Calculated properties

- tantalum dinitride [#164]: r2SCAN heat of formation -0.73 eV per atom
- CsBaFe3O6 [P21]: r2SCAN+U heat of formation -1.97 eV per atom
- CoPd2ZrO6 [C2/m]: r2SCAN+U heat of formation -1.67 eV per atom
- RuCaBa₂Sb₃ [#2]: r2SCAN heat of formation -0.92 eV per atom
- PdSc2O4 [P21/c]: r2SCAN heat of formation -2.82 eV per atom
- Pt₂PdFe [#123]: r2SCAN heat of formation -0.26 eV per atom
- MgSe₃ [#2], spin-restricted: r2SCAN+rVV10 heat of formation -0.63 eV per atom
- WCu₂O₆ [#2]: r2SCAN heat of formation -1.23 eV per atom
- Ru₂Fe₂Li₂O₉ [#158]: r2SCAN heat of formation -1.53 eV per atom
- trigonal strontium digermanide: r2SCAN+rVV10 heat of formation -0.59 eV per atom
- Ir₂SrO₅ [#136]: r2SCAN+rVV10 heat of formation -1.46 eV per atom
- Ru₃As₂ [#2]: r2SCAN+rVV10 heat of formation -0.16 eV per atom
- HfCrO₅ [#166]: r2SCAN+rVV10 heat of formation -2.48 eV per atom
- VIr₂O₇ [#33]: r2SCAN+rVV10 heat of formation -1.44 eV per atom
- Ti₂NaSe₃ [#194]: r2SCAN heat of formation -1.34 eV per atom
- Hg₂AgPu₅ [#140]: r2SCAN heat of formation -0.14 eV per atom